Simulation summary

Compound  Symmetry  System  Theory  E<sub>vac</sub> − E<sub>F</sub> [eV]
orthorhombic intermetallic MnPd<sub>6</sub>Zn<sub>5</sub>  Cmmm  (0 1 0)-oriented surface  DFT-r2SCAN  4.43
orthorhombic Mo<sub>3</sub>B (molybdenum boride)  Cmcm  (0 1 0)-oriented surface  DFT-r2SCAN  4.68